Within r2SCAN+rVV10, MoO2Cl2 adsorbed on a full inhibitor layer of iodoethane (bound by EtI → C2H5* + I*; 1.7 per nm²), less one molecule per cell, on bare (100) face of TiN (1.78 nm² supercell) (remark: its electronic state is in doubt; the inhibitors move aside, over an unknown barrier) is found to have a shortest distance from the molecule's Mo to the surface's N of 2.02 Å, a shortest distance from the molecule's O to the surface's Ti of 1.89 Å, a Mo height of the precursor above the pristine layer's top heavy atom of -0.8 Å and a net charge of the adsorbed molecule by Bader charge analysis of -1.53 e.
MoO2Cl2 adsorbed on Si(100)-(2×1), with one NH2 and one H on each dimer, and every NH2 on the same side of the row (1.18 nm² cell) was studied in r2SCAN+rVV10, where its shortest distance from the molecule's Mo to the surface's N equals 2.34 Å, its shortest distance from the molecule's Cl to the surface's H equals 2.45 Å and its relative lengthening of the molecule's most elongated Mo-Cl bond upon adsorption equals 8 %.